Within rev-vdW-DF2, atomic O on the Si/Ti-terminated C54-TiSi2(131) surface (axes a < b < c, the most weakly bound atom of an adsorbed layer of 9.5 O atoms/nm² (7 per cell), with the others left on the surface, most stable site) is found to have an O z-coordinate relative to the top atoms of the clean slab (positive towards vacuum) of 1.30 angstrom, a minimum O–Si interatomic distance of 1.67 angstrom, a minimum O–Ti interatomic distance of 1.88 angstrom, a distance from O to its nearest O neighbor in the adlayer of 2.83 angstrom and a Bader charge of the oxygen atom of -1.33 e.
Within rev-vdW-DF2, the transition state for diffusion of O into the Ru/Si-terminated CsCl-type RuSi(110) surface (9.6 O nm⁻² adsorbed layer with 7 atoms per cell, most weakly bound atom, between its lowest-energy site at depth 0 to 2.15 Å and that at depth 2.15 to 4.3 Å, other atoms of the layer left on the surface) (remark: the layer reconstructs the surface, and other reconstructions may be lower; a whole plane shifted sideways, so it may depend on the slab's size; the saddle leads to a state with another adatom moved) is found to have an O z-coordinate relative to the top atoms of the clean slab (positive towards vacuum) of -1.81 angstrom, a minimum O–Si interatomic distance of 1.70 angstrom, a minimum O–Ru interatomic distance of 1.98 angstrom, a distance from O to its nearest O neighbor in the adlayer of 3.23 angstrom and a Bader charge of the oxygen atom of -1.28 e.